{"formula": "OH-terminated m-HfO2(-111) (terminal OH: 2.3 nm⁻², bridging OH: 2.3 nm⁻²)", "case": "C atom (in C9H24HfN3O3; bonded to 3 H and N; one of 3 alike) of the adsorbed product of the step O-Hf(NEtMe)3* + O3 → O-Hf(NEtMe)2(NMeCHMe-OOOH)* (earlier: Hf(NEtMe)4 binds at O-H and loses NEtMe as HNEtMe), 0.76 nm⁻² coverage", "xc": "r2SCAN ΔSCF on r2SCAN+rVV10 geometries", "remark": "its lab check passed, but had no case like this; the product may have lower forms", "C 1s binding energy (referenced to the vacuum level of the adsorbate-free surface, calibrated to one measured line) [eV]": 290.80}
{"formula": "dried amorphous SiO2, with strained, exposed Si and 1.4 free OH per nm²", "case": "C atom (bonded to 2 H, C and N; one of 2 alike) of intact adsorbed trimethyl(pyrrolidino)silane, coverage 0.69 per nm²", "xc": "HSE06 ΔSCF on r2SCAN+rVV10 geometries", "remark": "its lab check passed, but had no case like this; one small patch, and a learned potential made the glass; the surface is metastable, as it has a lower form", "C 1s binding energy (referenced to the vacuum level of the adsorbate-free surface, calibrated to one measured line) [eV]": 291.88}
{"formula": "(110) surface of molybdenum with a 2×1 superstructure of oxygen in threefold hollows at half-monolayer coverage", "case": "C atom (bonded to 3 H and N; C-N 1.48 Å; one of 5 alike) of intact adsorbed HfCp(NMe2)3, 0.89 nm⁻² coverage", "xc": "RPBE ΔSCF on r2SCAN+rVV10 geometries", "remark": "its lab check passed, but had no case like this; at best metastable, as a reacted form is lower", "C 1s core-electron binding energy (CEBE) from EF on a scale anchored to one measured line [eV]": 285.15}
{"formula": "F-terminated Si(100)-(2×1) (one F per dimer atom)", "case": "C atom (in C2H4O2; bonded to 2 O and C, and to Si of the surface) of reacted acetic acid (inserted into a surface Si-Si bond), 0.85 nm⁻² coverage", "xc": "HSE06 ΔSCF on r2SCAN+rVV10 geometries", "remark": "other products may be lower", "C 1s binding energy (referenced to the vacuum level of the adsorbate-free surface, calibrated to one measured line) [eV]": 293.60}
{"formula": "O(2×2)/Ru(0001) surface with hcp-site O at 1/4 ML coverage", "case": "C atom (bonded to 2 H, C and I) of intact adsorbed EtI, 0.99 nm⁻² coverage", "xc": "RPBE ΔSCF on r2SCAN+rVV10 geometries", "remark": "its lab check passed, but had no case like this", "C 1s core-electron binding energy (CEBE) from EF on a scale anchored to one measured line [eV]": 284.46}
{"formula": "amorphous Al2O3 bearing 7.2 OH groups per square nanometer", "case": "C atom (in a molecule with no bond to the surface; bonded to 2 O and C) of intact adsorbed CF3COOH, 0.90 nm⁻² coverage", "xc": "r2SCAN ΔSCF on r2SCAN+rVV10 geometries", "remark": "its lab check passed, but had no case like this; one small patch, and a learned potential made the glass; the surface is metastable, as it has a lower form; at best metastable, as a reacted form is lower; less sure, as electrons probably drifted into a level that the hole pulls down", "C 1s binding energy (referenced to the vacuum level of the adsorbate-free surface, calibrated to one measured line) [eV]": 294.70}
{"formula": "bare m-ZrO2(-111) surface", "case": "C atom (in C2H6N; bonded to 3 H and N; C-N 1.44 Å) of reacted Zr(NMe2)4 (split into C6H18N3Zr (on O and Zr) and C2H6N (on Zr)), 0.75 nm⁻² coverage", "xc": "HSE06 ΔSCF on r2SCAN+rVV10 geometries", "remark": "its lab check passed, but had no case like this; other products may be lower", "C 1s binding energy (referenced to the vacuum level of the adsorbate-free surface, calibrated to one measured line) [eV]": 290.08}
{"formula": "bare W(110)", "case": "C atom (in C4H9S; bonded to 3 H and C) of reacted BuSH (split into C4H9S (on W) and H (on W)), coverage 0.88 per nm²", "xc": "RPBE ΔSCF on r2SCAN+rVV10 geometries", "remark": "its lab check passed, but had no case like this; other products may be lower", "C 1s core-electron binding energy (CEBE) from EF on a scale anchored to one measured line [eV]": 284.83}